Simulation summary

[r²SCAN with HSE06 band edges] amorphous hafnium oxide with a largely disordered NiZr metal gate (remark: a learned potential made the glass; doubtful): EF − Ev at the interface = 4.215 eV
[r²SCAN+rVV10] interface between aluminum(111) and molybdenum mononitride (101̄1): interfacial separation = 1.79 Å
[r²SCAN+rVV10] ML tungsten disulfide in contact with copper(100): work of separation without relaxation = 0.920 J/m², interfacial spacing = 2.322 Å, work function Φ of the contact = 4.670 eV, sheet-induced vacuum level shift = -0.187 eV
[r²SCAN+rVV10] boron nitride (0001) (P6₃/mmc)/titanium nitride (100) (Fm3̄m) junction (remark: an idealized interface; this method failed its lab check): relaxed-ion inverse interface capacitance = 0.3 m²/F, EOT increase with ions allowed to relax = 0.1 Å
[r²SCAN with HSE06 band edges] Nb₃Pt/silicon(110) Schottky junction (remark: this method failed its lab check): Ec − EF at the interface = 0.52 eV, EF − Ev at the interface = 0.60 eV
[r2SCAN] tungsten carbide/aluminum nitride (101̄0) Schottky junction: interfacial energy = 3.75 J/m²
[r²SCAN+rVV10] MoTeS on PdS2: binding energy Eb = 16.89 meV Å⁻², interlayer spacing = 3.199 Å, potential step due to the interface dipole = 0.123 eV
[r²SCAN with HSE06 band edges] Hf₂Cu/F-terminated diamond(100) Schottky junction (remark: this method failed its lab check): Ec − EF at the interface = 0.68 eV, EF − Ev at the interface = 4.62 eV
[r²SCAN+rVV10] ScAl₃N₄(010) (Cm)/platinum(111) (Fm3̄m) junction (remark: an idealized interface; this method failed its lab check): relaxed-ion inverse interface capacitance = -0.2 m²/F, EOT increase with ions allowed to relax = -0.1 Å
[r²SCAN+rVV10 with HSE06 band edges] cadmium diphosphide (100) (Pna2₁)/Bi₂MoO₆(100) (Pca2₁): valence band offset ΔEv (positive if lower in Bi₂MoO₆) = 2.41 eV, conduction band offset ΔEc (positive if lower in Bi₂MoO₆) = 1.48 eV
[r²SCAN with HSE06 band edges] CaAg/aluminum nitride (101̄0) Schottky junction (remark: this method failed its lab check): Ec − EF at the interface = 2.37 eV, EF − Ev at the interface = 3.24 eV
[r²SCAN+rVV10] La₂BiO₂(103) (I4/mmm)/BaAg₂(011) (Imma) junction: work of interfacial separation = 0.92 J/m², shortest interfacial contact distance = 2.56 Å, junction contact potential = 1.28 eV
[r²SCAN+rVV10 with HSE06 band edges] P63/mmc Zr2N2S(0001) on P-3m1 SrZn2P2(0001): valence band offset ΔEv (positive if lower in SrZn₂P₂) = -1.11 eV, conduction band offset ΔEc (positive if lower in SrZn₂P₂) = -1.13 eV
[r2SCAN] amorphous hafnium oxide with a crystalline rhenium metal gate (remark: a learned potential made the glass; this method failed its lab check): effective metal work function = 4.432 eV
[r²SCAN+rVV10 with HSE06 band edges] Sr₂Nb₅O₉(001) (P4/mmm) contact on rhodium(III) sulfide (100) (Pbcn) (remark: this method failed a lab check: a barrier's change between two metals on one substrate): Ec − EF at the interface = 0.30 eV, EF − Ev at the interface = 0.85 eV
[r²SCAN+rVV10] I-42d ZnSnP2(110) on I-42d ZnSiAs2(110): work of separation (WoS) = 1.92 J/m², shortest interfacial contact distance = 2.26 Å, interfacial dipole shift = -0.02 eV
[r²SCAN+rVV10] silver pertechnetate (112) (I4₁/a)/tantalum pentoxide (111) (C2/c) junction: work of interfacial separation = 0.95 J/m², shortest interfacial contact distance = 2.22 Å, interface dipole potential step ΔV = -0.43 eV
[r²SCAN+rVV10] I4/m Nb5Se4(110) on R-3m BaSiF6(10-10) (remark: this method failed a lab check: work of separation): work of interfacial separation = 0.36 J/m²
[r2SCAN] Tc3Mn on amorphous HfO2 (remark: a learned potential made the glass; this method failed a lab check: effective work function on HfO₂): effective metal work function = 4.083 eV
[r²SCAN+rVV10] interface between palladium(001) and niobium pentoxide (110): interfacial separation = 1.93 Å
[r2SCAN] PtSb/α-Ga₂O₃(0001) Schottky junction: interfacial energy = 1.53 J/m²
[r²SCAN+rVV10 with HSE06 band edges] 1L-Mo₀.₅W₀.₅Te₂/1L-molybdenum diselenide (remark: this method failed a lab check: barrier for holes): valence band offset ΔEv (positive if lower in Mo₀.₅W₀.₅Te₂) = -0.631 eV
[r²SCAN+rVV10] Im-3m Mo(110) on Pnma YScO3(100) (remark: this method failed a lab check: work of separation): work of interfacial separation = 2.00 J/m²
[r²SCAN with HSE06 band edges] CaGe2 on F-terminated diamond(111) (remark: this method failed its lab check): Ec − EF at the interface = 1.53 eV, EF − Ev at the interface = 3.77 eV
[r²SCAN+rVV10] LiPb(112̄0) (R3̄m)/Cu₂CdGeTe₄(110) (I4̄2m) junction (remark: this method failed a lab check: work of separation): work of interfacial separation = 0.71 J/m²
[r²SCAN+rVV10 with HSE06 band edges] 1L-gallium(II) sulfide/1L-In2Se3-oct (remark: this method failed a lab check: barrier for holes): valence band offset ΔEv (positive if lower in GaS) = -0.005 eV
[r²SCAN+rVV10] niobium(110) (Im3̄m)/magnesium tungstate (010) (P2/c) junction (remark: this method failed a lab check: work of separation): work of interfacial separation = 1.58 J/m²
[r²SCAN+rVV10 with HSE06 band edges] interface between rhodium(111) and barium oxide (110): Ec − EF at the interface = 1.21 eV
[r²SCAN+rVV10] silicon carbide (100) (F4̄3m)/nickel oxide (100) (Fm3̄m) junction: work of interfacial separation = 2.89 J/m², shortest interfacial contact distance = 1.70 Å, interface dipole potential step ΔV = 1.33 eV
[r²SCAN with HSE06 band edges] platinum monobismuthide/zinc oxide (101̄0) Schottky junction (remark: this method failed its lab check): Ec − EF at the interface = 0.05 eV, EF − Ev at the interface = 2.44 eV
[r²SCAN+rVV10 with HSE06 band edges] Fd-3m Ca2Ta2O7(110) on Pm-3m CsAu(110): valence band offset ΔEv (positive if lower in CsAu) = -1.59 eV, conduction band offset ΔEc (positive if lower in CsAu) = 1.05 eV
[r2SCAN] SiO₂(amorphous)/HfO₂(largely crystalline) with a layer of 75% Ga–25% Be mixed oxide (remark: a learned potential made the glass): shift in threshold voltage = 0.163 V, added stack thickness Δt = 1.858 Å, excess energy per cation over the crystalline oxide = 0.379 eV